{"compound": "wurtzite SiC, 180° domain wall, (21-30) wall plane", "system": "kinked IDB*, kink spacing 2½ cells, migrating by kink motion, +4% biaxial strain perpendicular to the polar axis", "method": "r2SCAN meta-GGA", "remark": "not checked against measurements", "domain wall energy [mJ/m²]": 423.2, "DW migration barrier (whole wall, one step) [mJ/m²]": 331.6, "change in polarization across the domain wall [μC/cm2]": 353.0}
{"compound": "sinoite (Si2N2O)", "system": "complex formed by B substituting for Si and the N vacancy, charge -1, spin 1/2, about C1 symmetry, nucleus: Si with 1 O at 1.64 Å and 3 N at 1.71 to 1.75 Å, 4.84 Å from the atom with the most spin", "method": "HSE06 hybrid DFT", "remark": "this charge is never the stable one", "spin density integrated over the atom's Voronoi cell [electrons]": 0.011, "spin-up minus spin-down s occupation in the atom's PAW sphere [electrons]": 0.003, "site-projected net spin of p character (PAW sphere) [electrons]": 0.004, "atomic d spin population ρ_d (PAW sphere) [electrons]": 0.002}